TaRu5Si4, thin (101)-oriented layer, ~9 Å thick, indexed on the ordered crystal's axes, outermost Ru replaced by Ir
functional: MS1
D(E) averaged from about 0.2 eV below to about 0.2 eV above E_F: 0.340 states/eV per atom

ScCl (R-3m), sheet, 2 layers
functional: rev-vdW-DF2
D(E) averaged from about 0.2 eV below to about 0.2 eV above E_F: 1.810 states/eV per atom

(110) PdNiSb surface (F-43m), film thickness 8.3 Å
functional: TM
D(E) averaged from about 0.2 eV below to about 0.2 eV above E_F: 0.762 states/eV per atom

V2AuS4 (Imm2)
functional: rMS-RPBEl
D(E) averaged from about 0.2 eV below to about 0.2 eV above E_F: 0.684 states/eV per atom

K2CuO2 (I4/mmm), (100) surface, 7.7 Å film
functional: r²SCAN
remark: doubtful
D(E) averaged from about 0.2 eV below to about 0.2 eV above E_F: 0.549 states/eV per atom

ScMo5 (C2/m)
functional: PBEsol
D(E) averaged from about 0.2 eV below to about 0.2 eV above E_F: 0.677 states/eV per atom

Ni4Zn, thin (110)-oriented layer, t_film ≈ 12 Å, surface ∥ parent {210}_cubic, outermost Ni → Cu
functional: PBEsol
D(E) averaged from about 0.2 eV below to about 0.2 eV above E_F: 1.133 states/eV per atom
spin polarization ratio near the Fermi energy: -49.06 %
largest single-site spin moment (m_max): 0.356 μB

(100) SrCa4Au2 surface (P21/m), film thickness 7.6 Å
functional: AM05
D(E) averaged from about 0.2 eV below to about 0.2 eV above E_F: 0.698 states/eV per atom

Ti2RhSi2 (P4/mbm), (100) surface, 9.1 Å film
functional: r²SCAN
D(E) averaged from about 0.2 eV below to about 0.2 eV above E_F: 0.525 states/eV per atom

(100) Sc2Te surface (C2/m), film thickness 15.0 Å
functional: r²SCAN
D(E) averaged from about 0.2 eV below to about 0.2 eV above E_F: 0.918 states/eV per atom

(11-20) CaBSi surface (P-6m2), film thickness 10.6 Å
functional: HISS
D(E) averaged from about 0.2 eV below to about 0.2 eV above E_F: 0.278 states/eV per atom

(110) CoAgAl surface (I4mm), film thickness 8.2 Å
functional: PBEsol
D(E) averaged from about 0.2 eV below to about 0.2 eV above E_F: 0.817 states/eV per atom

(001) Ca3Pd2As4 surface (C2/m), film thickness 16.1 Å
functional: r²SCAN
D(E) averaged from about 0.2 eV below to about 0.2 eV above E_F: 0.440 states/eV per atom

Ni2Cu (C2/c)
functional: HSEsol
remark: doubtful: the cells may be in different spin or electronic states, so their differences needn't come from the stated change
D(E) averaged from about 0.2 eV below to about 0.2 eV above E_F: 0.326 states/eV per atom
spin polarization ratio near the Fermi energy: -28.64 %
largest single-site spin moment (m_max): 0.911 μB

Ba2LuWO6 (Fm-3m)
functional: N12
D(E) averaged from about 0.2 eV below to about 0.2 eV above E_F: 0.322 states/eV per atom

CrRh5 (P-62m)
functional: r²SCAN
D(E) averaged from about 0.2 eV below to about 0.2 eV above E_F: 1.130 states/eV per atom

MnFeGe (Pmmn)
functional: r²SCAN
D(E) averaged from about 0.2 eV below to about 0.2 eV above E_F: 0.460 states/eV per atom
spin polarization ratio near the Fermi energy: -38.31 %
largest single-site spin moment (m_max): 3.358 μB

Ni2PTe2 (P63/mmc), two-dimensional structure, 1-layer
functional: r2SCAN+rVV10
D(E) averaged from about 0.2 eV below to about 0.2 eV above E_F: 0.482 states/eV per atom

V2MoRu3 (P4/mmm)
functional: SOGGA
D(E) averaged from about 0.2 eV below to about 0.2 eV above E_F: 1.034 states/eV per atom

(100) LaPdCuSn2 surface (P21/m), film thickness 9.1 Å
functional: LDA
D(E) averaged from about 0.2 eV below to about 0.2 eV above E_F: 0.658 states/eV per atom

(111) Ti3In surface (Pm-3m), film thickness 4.7 Å
functional: r2SCAN+SOC
D(E) averaged from about 0.2 eV below to about 0.2 eV above E_F: 1.935 states/eV per atom

(100) Ni3Ge surface (I4/mmm), film thickness 3.6 Å
functional: WC
remark: doubtful
D(E) averaged from about 0.2 eV below to about 0.2 eV above E_F: 1.179 states/eV per atom

Fe2Ni3Cu (P4/mmm)
functional: PBEsol+SOC
D(E) averaged from about 0.2 eV below to about 0.2 eV above E_F: 0.746 states/eV per atom
largest single-site spin moment (m_max): 2.589 μB
maximum on-site orbital magnetic moment (absolute value): 0.049 μB

(110) ScAuCuGa surface (F-43m), film thickness 6.7 Å
functional: r²SCAN
D(E) averaged from about 0.2 eV below to about 0.2 eV above E_F: 0.459 states/eV per atom